Calculated properties

V2CsBr6 in P-31m by r²SCAN+rVV10 => G 8 GPa, Young's modulus E 21 GPa
Ag3PdLi in I4mm by r²SCAN+rVV10 => G 29 GPa, Young's modulus E 78 GPa
SnTiCo2 in P4/mmm by r²SCAN => G 71 GPa, Young's modulus E 184 GPa
SnCdGeAsP in P1 by r²SCAN+rVV10 => G 31 GPa, Young's modulus E 80 GPa
ordered Ni2CuGe0.5Si0.5 in P4/mmm by r²SCAN => G 82 GPa, Young's modulus E 217 GPa
AlDy2S in Cmcm by r²SCAN => G 42 GPa, Young's modulus E 106 GPa
Tc2FeSn3 in Cmmm by r²SCAN => G 65 GPa, Young's modulus E 166 GPa
Al5Ag5Ba2 in Cmmm by r²SCAN => G 36 GPa, Young's modulus E 91 GPa